DFT results

| Compound | Space group | Method | Result |
|---|---|---|---|
| Tl4Ce3MnSe8 | R-3m | r2SCAN+rVV10 | EFG Vzz (Mn) 0.40 ×10²¹ V/m²; ηQ(Mn) 0.00; Mn quadrupolar coupling constant CQ (absolute value) 3.17 MHz; highest NQR transition frequency for Mn 0.952 MHz |
| Tl2VCl3F | Immm | r2SCAN+U+rVV10 | energy above the convex hull 27 meV per atom; D_calc 5.80 g/cm³; formation enthalpy with spin-orbit coupling -1.580 eV/atom |
| PSeS3 | P21/c | r2SCAN+rVV10 | in-plane electron effective mass 0.56 m0; electron density-of-states effective mass 1.4 m0; effective DOS Nc (T = 300 K) 4.1e+19 cm^-3; energy separation to the next conduction band 0.23 eV; hole effective mass mp* 1.9 m0; effective hole mass in the layer plane 2.3 m0 |
| Ca2Zn5Si | Cmcm | DFT (r2SCAN) | PDOS(EF) of calcium 3d orbitals per eV per atom of Ca 0.65; PDOS(EF) of zinc 3d orbitals per eV per atom of Zn 0.011; PDOS(EF) of silicon 3p orbitals per eV per atom of Si 0.69 |
| Mg3Pd2Cu | Cmmm | DFT (r2SCAN) | B0 93 GPa |
| KCdCrCl6 | P-31c | r2SCAN+U+rVV10 | calculated bandgap 3.03 eV |
| Ca2ZnRhO5 | Cmc21 | DFT (r2SCAN) | EFG Vzz (Zn) 6.25 ×10²¹ V/m²; ηQ(Zn) 0.08; Zn quadrupolar coupling constant CQ (absolute value) 18.5 MHz; highest NQR transition frequency for Zn 5.53 MHz; EFG Vzz (Rh) 2.63 ×10²¹ V/m²; ηQ(Rh) 0.31 |
| Li4MgPoO6 | C2 | r2SCAN+SOC | valence-band spin-splitting energy 0.00 meV; SOC-induced conduction-band spin splitting 0.00 meV |